First-principles data

MS-B86bl gives HfV₂CrN₄ (Cmmm) (on the lattice of TiV2CrN4) a net magnetic moment μ of 0.62 μB/atom. PBEsol predicts that Ag₂Sn₃ (P6₃/mmc) has an average volume per atom of 23.8 Å3/atom. LDA predicts that V₂In (Cmcm) has a bulk modulus B_0 of 164 GPa. r²SCAN predicts that Cs₄Mg₂Cd₂Sb₃As (Fmm2) (at 0.5 GPa) has a d_max from Sb to its first coordination shell of 2.975 Å and a volume strain ε_V of -2.395 %. GW (G0W0@r2SCAN) gives In4Al2P3Sb2As (R3) a calculated E_g (direct) of 0.542 eV. PBEsol predicts that Ta (tantalum) (Fm-3m) (remark: doubtful: the cell is unstable against strain in DFT) has an elastic stiffness c11 of 107.4 GPa, an elastic stiffness c12 of 251.3 GPa and an elastic stiffness c44 of 51.90 GPa. PBEsol predicts that MnFeIr2Co2In2 (P-4m2) has a net magnetic moment μ of 1.15 μB/atom. r²SCAN gives Au₂HgSiSeTe₃ (P1) (remark: doubtful: it includes the strain energy of another functional's geometry) an E_form of -0.06 eV/atom. PBEsol+DMFT gives FeCo4Cu3 (Pmmm) (+2% biaxial strain in the (100) plane) a largest screened d-shell local moment in the paramagnetic phase of 2.231 μB and a largest instantaneous d-electron local moment of 2.575 μB. r²SCAN gives CrFeH (Pmma) an E_form of 0.31 eV/atom. r²SCAN predicts that TaNb₇ (Immm) has an electronic density of states near the Fermi level (within about 0.2 eV) of 1.436 states/eV per atom. SOGGA11 predicts that WCoPt₂ (I4/mmm) (spins alternating (101) planes) has a net magnetic moment μ of 0.00 μB/atom. vdW-DF3-opt2 gives ScAuNiGa (P6₃mc) a calculated electronic band gap of 0.00 eV. r²SCAN gives Sr₂Au₂Bi (Immm) an electronic density of states near the Fermi level (within about 0.2 eV) of 0.377 states/eV per atom. DD-RSH-CAM predicts that C₁₀H₁₄O₄Pt (P-1) (-1.6% biaxial strain in the (001) plane) has a calculated E_g (direct) of 5.569 eV. MACE-MPA-0+D3(BJ) (machine-learned potential) gives AlHf2NbO8 (I-4m2) an average volume per atom of 12.3 Å3/atom. r²SCAN predicts that MgAs₂ (Cmce) has an elastic Debye temperature θ_D of 330.9 K. r²SCAN predicts that Y₂Si₂O₇ (yttrium disilicate) (Fd-3m) (+1% uniaxial strain along [110], other dimensions held) has a total energy per atom referenced to zero strain of 1.169 meV per atom and a uniaxial tensile stress (negative in compression) of 4.165 GPa. PBEsol gives PbCd₂Se₃ (C2/c) an E_form of -0.49 eV/atom. PBEsol gives TaNi₃AlGa (Pmm2) a calculated electronic band gap of 0.00 eV. BEEF-vdW gives Ti₃Co₃NiPtAl₂ (Cm) a calculated electronic band gap of 0.00 eV. r²SCAN predicts that Sr₂OTe (P4/nmm) has a direction-averaged hole mass m_h (harmonic mean) of 0.711 m_e, a Voigt–Reuss–Hill shear modulus of 18.52 GPa, an isotropic Young's modulus in the Voigt–Reuss–Hill (VRH) scheme of 49.14 GPa, an elastic stiffness c11 of 72.65 GPa and an elastic stiffness c12 of 65.67 GPa. r2SCAN+rVV10 gives Sn₂GeZnSe₄ (Pm) a calculated electronic band gap of 0.38 eV. SevenNet-l3i5 (machine-learned potential) predicts that CoPtCu5 (R3m) (-2.4% biaxial strain in the (0001) plane) has an average volume per atom of 12.3 Å3/atom. r²SCAN gives ScInN₂ (P3m1) (-3.6% uniaxial strain along [0001]) a direction-averaged hole mass m_h (harmonic mean) of 0.567 m_e, a total energy per atom referenced to zero strain of 1.459 meV per atom and a uniaxial tensile stress (negative in compression) of -0.586 GPa. LDA gives MgLu₂SiO₆ (R-3) a calculated E_g (direct) of 5.046 eV. r²SCAN gives MnNF (Pmn2₁) (at 4 GPa) a lattice parameter along the a axis of 2.854 Å, a lattice parameter b of 4.746 Å, a unit-cell edge length c of 4.308 Å, a crystallographic density D_x of 5.005 g/cm³, a mean distance to the closest neighbouring atom of 1.885 Å and a minimum distance from N to its nearest neighbors of 1.816 Å. BEEF-vdW predicts that Sr₂CaMgCu₄As₄ (C2/m) (on the lattice of Sr2CaMgCu4P4) has an electronic density of states near the Fermi level (within about 0.4 eV) of 0.144 states/eV per atom. BEEF-vdW gives LaPdZn (Pnma) (+2% uniaxial strain along [001]) an electronic density of states near the Fermi level (within about 0.4 eV) of 0.668 states/eV per atom. rSCAN predicts that Cs₂WBr₄I₂ (I4/mmm) has a calculated electronic band gap of 0.00 eV. r²SCAN gives Ru₃RhCo₆ (P3m1) (+1.5% uniaxial strain along [1-100]) a spin polarization near E_F of -18.36 % and a maximum local spin moment of 2.026 μB. rigid-ion Morse (force field) gives ScZn₃AlO₆ (R3m) a Voigt–Reuss–Hill shear modulus of 58.30 GPa, an isotropic Young's modulus in the Voigt–Reuss–Hill (VRH) scheme of 158.0 GPa, an elastic stiffness c11 of 261.9 GPa, an elastic stiffness c12 of 154.9 GPa, an elastic stiffness c13 of 127.4 GPa and an elastic stiffness c33 of 288.7 GPa.